crystal  system  method  remark  result
amorphous InGaZnO4 (cooled at 3 K/ps)  O atom (bonded to 1 In, 1 Ga and 1 Zn; 3.66 Å from the defect) at an O vacancy holding one H (charge -1; as H on metal; the missing O was bonded to 2 Ga and 1 Zn; nearest metals Zn at 1.4 Å, Ga at 1.4 Å, Ga at 2.0 Å, Zn at 3.4 Å and Zn at 3.7 Å)  LAK on r2SCAN geometries  such values missed their lab check; a learned potential made the glass; it may ionize in a larger cell; metals trap two of the electrons, and in HSE06 such forms are almost never as stable as charge +1  ¹⁷O NMR quadrupolar coupling parameter C_Q 4.17 MHz
the reaction SiHI* → SiI* + H* on Mo(321)  -  rev-vdW-DF2  not checked against measurements  surface reaction energy ΔE, each adsorbate in its own cell -0.46 eV